Simulation summary

Formula, Space group, Functional, Remark, "Energy of mixing ΔE_mix (reference states: Cs4CrSe4 and Cs4CrS4, both in space group I-42m) [meV/atom]"
Cs4CrSe2S2, C2, vdW-DF2, doubtful: it includes the strain energy of another functional's geometry, 0.481